Calculated properties

Rb2TcCl6 (Fm-3m), Br substituting for Cl, 1 in 24 by r²SCAN -> density of electronic states g(E) within roughly 0.4 eV on either side of the Fermi level 0.868 states/eV per atom
TiV₅W₆ (Immm, #71) by HSE06 -> computed bandgap energy 0.00 eV
VHf₂TaC₄ (R-3m, #166), neutral vanadium monovacancy (v_V), 32-atom cell, from the pure elements by PET-OMat-S (machine-learned potential) -> formation enthalpy 6.14 eV
ZrPd₇As₂(100) surface (I4/mmm, #139), 8.1 Å film by r²SCAN+D3(BJ)-ATM -> density of electronic states g(E) within roughly 0.2 eV on either side of the Fermi level 0.455 states/eV per atom
RbKSe₅(010) surface (Cm, #8), 12.6 Å film by HISS -> computed lowest direct bandgap 1.900 eV
Ca4Ir4RuAu3 (P2/m) by LDA (remark: doubtful: it includes the strain energy of another functional's geometry) -> heat of formation -0.44 eV per atom
Ti₄C₂AsP (P-6m2, #187), neutral titanium monovacancy (V_Ti) (site 2 of 2), 32-atom cell by HSE06 -> density of electronic states g(E) within roughly 0.4 eV on either side of the Fermi level 0.378 states/eV per atom
SnGeSi₆ (Amm2, #38), indium at the germanium position (In_Ge), 1 in 4 by r²SCAN+rVV10 (remark: doubtful) -> substitution energy E_sub 0.74 eV
Ta₃MoS₇Se (R3m, #160) by r²SCAN+D3(BJ) -> density of electronic states g(E) within roughly 0.4 eV on either side of the Fermi level 0.488 states/eV per atom
BaPbHgO₂Br₂ (Cm, #8), neutral bromine-on-lead antisite defect (Br_Pb), 28-atom cell by r²SCAN+rVV10 -> computed energy gap between occupied and unoccupied states 0.858 eV
LiRuO₃ (C2/m, #12) by MACE-MPA-0 (machine-learned potential) -> isotropic shear modulus μ (Hill approximation) 31.96 GPa, modulus of elasticity (Hill average) 83.09 GPa, ν (Hill average) 0.300, longitudinal sound speed in the polycrystalline material 4.849 km/s, v_t (polycrystal) 2.593 km/s, elastic Debye temperature θ_D 388.9 K
VPt₄(110) surface (I4/m, #87), 13.0 Å film by WC -> density of electronic states g(E) within roughly 0.2 eV on either side of the Fermi level 1.233 states/eV per atom
B19 VPt (Pmma), (001) surface, 14.2 Å film by BEEF-vdW -> density of electronic states g(E) within roughly 0.2 eV on either side of the Fermi level 1.210 states/eV per atom
CuZnAs (P63mc) by PET-OMat-S (machine-learned potential) -> cell volume per atom 18.5 Å³/atom
In₂PAs(110) surface (Pmn2₁, #31), 8.2 Å film by PBEsol -> E_surf 0.76 J/m2
Mg₂MnI₆ (P-31m, #162) by LDA+U -> largest local magnetic moment (spin contribution) 4.551 Bohr magnetons
WMoS₄, neutral sulfur-on-tungsten antisite defect (S_W) in a sheet, 24-atom cell by PBEsol -> E_vac − E_VBM 5.55 eV
Pd₁₄ZnAs (Amm2, #38), neutral zinc-on-palladium antisite defect (Zn_Pd) (site 1 of 7), 32-atom cell by r²SCAN+D3(BJ) -> density of electronic states g(E) within roughly 0.4 eV on either side of the Fermi level 0.936 states/eV per atom
ZrHgS2 (R-3m), (11-20) surface, 7.2 Å film by HSE06 -> conduction band minimum below the vacuum level 4.22 eV
TaRu3Co2Al4 (Amm2), (010) surface, 8.4 Å film by HSE06 (remark: doubtful: it includes the strain energy of another functional's geometry) -> E_surf 2.30 J/m2
BiSb₅S₂Te₇ (P1, #1), germanium at the antimony position (Ge_Sb) (site 2 of 5), 1 in 10 by HSE06+D3(BJ) (remark: doubtful: it includes the strain energy of another functional's geometry) -> substitution energy E_sub 0.27 eV
Ni2In-type Zr₂Al by r²SCAN -> density of electronic states g(E) within roughly 0.4 eV on either side of the Fermi level 0.879 states/eV per atom, isotropic shear modulus μ (Hill approximation) 59.17 GPa, modulus of elasticity (Hill average) 150.0 GPa, C11 187.1 GPa, C12 91.99 GPa, C13 52.36 GPa
CsHg₂TlTe₂Se₂ (C2, #5) by PBEsol -> compression modulus 13 GPa
MoVPt₂Se₈ (P2, #3) by r²SCAN+rVV10 (remark: doubtful) -> 589 nm reflectivity 42.44 %, refractive index at a wavelength of 589 nm 3.776, k at 589 nm 1.852, refractive index at a wavelength of 193 nm 1.607, k at 193 nm 1.564